Calculated properties

1. BaSrAl₄S₄Se₄ (C222), under 4 GPa: r²SCAN (remark: without LO-TO splitting) highest Γ-point phonon frequency 507 cm-1
2. Pt₂CuAl (Pmmm): r²SCAN enthalpy of formation -0.7 eV/atom
3. TiAuZn (P4mm): PBEsol compression modulus 133 GPa
4. InAl₃N₃P (P3m1): r2SCAN+D4 DOS near EF (about ±0.2 eV) 0.064 states/eV per atom
5. ZnCrF6 (R-3): SevenNet-0 (machine-learned potential) volume per atom 14 Å³ per atom
6. ordered Sn₀.₅Ge₀.₅O₂ (I-4m2), biaxial ε∥ = -2.4%, (001) plane: optB86b-vdW total energy per atom referenced to zero strain 11.40 meV per atom, half-trace of the in-plane stress tensor (compression negative) -6.019 GPa
7. Zr₂Ru (P-3m1): PBEsol DOS near EF (about ±0.2 eV) 1.163 states/eV per atom, modulus of rigidity (Hill average) 33.56 GPa, E_VRH 93.79 GPa, elastic constant C11 183.2 GPa, elastic constant C12 133.7 GPa, elastic constant C13 135.8 GPa
8. RbBrF2 (P63/mmc): PBEsol orientationally averaged electronic relative permittivity εr,∞ 2.174, static refractive index n(0) averaged over directions 1.474, extraordinary minus ordinary refractive index 0.199
9. MgCdZn2O4 (Cmmm), +1.5% shear strain between [010] and [001]: N12 total energy per atom referenced to zero strain 0.292 meV per atom, σ_shear 0.648 GPa
10. SrMg₂As₂ (C2/m): PBEsol elastic-constant Debye temperature TD 351.7 K
11. strontium hexafluorozirconate (Cmme): r²SCAN density ρ 4.414 g/cm³, mean nearest-neighbour distance 2.134 Å, lattice parameter a 7.549 Å, unit cell dimension b 10.95 Å, c 5.333 Å, avg. NN distance at the Sr site (10 neighbors) 2.642 Å
12. PtRuCuAl (P42/mmc), on the lattice of PtAgCuAl: r²SCAN DOS near EF (about ±0.2 eV) 1.254 states/eV per atom